compound, space group, case, method, remark, effective mass of electrons [m_0]
carbon tetrabromide phase II, -, at a pressure of 2 GPa, vdW-DF2, -, 2.02
AgAuIn2Te4, "I-42m, tetragonal", -, TASK, doubtful: the gap is so narrow that the bands may be inverted, 0.04